Computed values

We ran Boltzmann equation in PET-MAD, on a structure that the potential relaxed and DFT didn't on Ca2Ti3O8 [C2/m] (temperature: 300) and found that its share of the lattice thermal conductivity that is tunnelling between modes at 300 K by the Boltzmann equation in a learned potential is 25.00 %, its share of the heat-carrying phonons' scattering that is by four-phonon collisions at 300 K by the Boltzmann equation in a learned potential is 16.0 %, its free path beyond which half of the heat is carried at 300 K by the Boltzmann equation in a learned potential is 12.7 nm, its lattice thermal conductivity along a at 300 K by the Boltzmann equation in a learned potential is 2.92 W/(m K), its lattice thermal conductivity along b at 300 K by the Boltzmann equation in a learned potential is 3.74 W/(m K) and its lattice thermal conductivity along c at 300 K by the Boltzmann equation in a learned potential is 3.93 W/(m K).
When PdBa$_3$As$_2$ [Pnma] (temperature: 300) is calculated with Boltzmann equation in PET-MAD, on a structure that the potential relaxed and DFT didn't, the share of the lattice thermal conductivity that is tunnelling between modes at 300 K by the Boltzmann equation in a learned potential is 27.17 %, the share of the heat-carrying phonons' scattering that is by four-phonon collisions at 300 K by the Boltzmann equation in a learned potential is 10.9 %, the free path beyond which half of the heat is carried at 300 K by the Boltzmann equation in a learned potential is 11.9 nm, the lattice thermal conductivity along a at 300 K by the Boltzmann equation in a learned potential is 0.53 W/(m K), the lattice thermal conductivity along b at 300 K by the Boltzmann equation in a learned potential is 0.69 W/(m K) and the lattice thermal conductivity along c at 300 K by the Boltzmann equation in a learned potential is 0.54 W/(m K).
When pyrochlore yttrium digermanate (temperature: 300) is calculated with Boltzmann equation in PET-MAD, on a structure that the potential relaxed and DFT didn't, the share of the lattice thermal conductivity that is tunnelling between modes at 300 K by the Boltzmann equation in a learned potential is 8.04 %, the share of the heat-carrying phonons' scattering that is by four-phonon collisions at 300 K by the Boltzmann equation in a learned potential is 7.2 %, the free path beyond which half of the heat is carried at 300 K by the Boltzmann equation in a learned potential is 49.8 nm, the lattice thermal conductivity along a at 300 K by the Boltzmann equation in a learned potential is 8.47 W/(m K), the lattice thermal conductivity along b at 300 K by the Boltzmann equation in a learned potential is 8.47 W/(m K) and the lattice thermal conductivity along c at 300 K by the Boltzmann equation in a learned potential is 8.47 W/(m K).